Calculated properties

Sc3RuGa2Al3 (P-62m, hexagonal) by HISS => cell volume per atom 17.5 A^3/atom
Zr4CoGa(1 0 1) slab (P4/mcc, tetragonal), 6.2 Å thick layer by GGA-PBEsol => density of states within about 0.2 eV of the Fermi energy 1.231 states/eV per atom
Ta4CoAl(1 0 1) slab (P4/mcc, tetragonal), 7.8 Å thick layer by HSE => work function 4.33 eV
Hf2Mo2C3 (C2/m) by PET-OMat-S (machine-learned potential) (remark: without LO-TO splitting) => ω_max(Γ) 690 cm⁻¹
Mn2Co8Al3In3 (Pm, monoclinic) by r²SCAN => magnetic moment 0.79 μB per atom
Sr2Zr3O8 (C2/m), Hf substituting for Zr (site 2 of 2), 1 in 6 by DFT-LDA (remark: doubtful: it includes the strain energy of another functional's geometry) => substitution energy -0.37 eV
UGeTe (I4/mmm, tetragonal), neutral germanium on the tellurium site, 30-atom cell, chemical potentials of the pure elements by GGA-PBEsol => ΔEf 1.31 eV
Mg2Pb5Se7 (P-1, triclinic), neutral missing selenium atom (site 1 of 4), 28-atom cell, chemical potentials of the pure elements by PET-OMat-S (machine-learned potential) => ΔEf 2.29 eV
SnTe2 (P63mc, hexagonal), iodine replacing tellurium (site 1 of 2), 1 out of 16 by r²SCAN+rVV10 => lattice parameter along the a axis 4.143 Å, c 13.16 Å, average nearest-neighbor distance at the 3-coordinate dopant site 3.158 Å, relative variation of the volume per atom 2.548 %
Sr2Pt4Al3Si (C222, orthorhombic), neutral silicon interstitial, 30-atom cell, chemical potentials of the pure elements by GGA-PBEsol => ΔEf 1.40 eV
Sc5Pt4Sn (P4/mmm, tetragonal) by GGA-PBEsol => cell volume per atom 18.3 A^3/atom
TiP2O6F2 (P-3m1, trigonal), two-dimensional (2D) nanosheet, 2 ML by HISS => E_vac − E_VBM 9.84 eV
MnAuAg(1 0 0) slab (I4mm, tetragonal), 5.0 Å thick layer by GGA-PBEsol => surface energy per unit area 1.56 J/m2
Sr2SiS4 (P21/m), Te substituting for S (site 2 of 3), 1 in 16 by HSE => lattice parameter along the a axis 6.668 Å, unit cell dimension b 6.691 Å, c 8.331 Å, ⟨dNN⟩ at the dopant site 2.473 Å, relative variation of the volume per atom 2.558 %
CaMg5Cu2(1 0 0) slab (Immm, orthorhombic), 10.2 Å thick layer by DFT-LDA => surface energy per unit area 0.91 J/m2
RhCo2Ni(1 0 0) slab (I4/mmm, tetragonal), 5.4 Å thick layer by GGA-PBEsol => surface energy per unit area 2.80 J/m2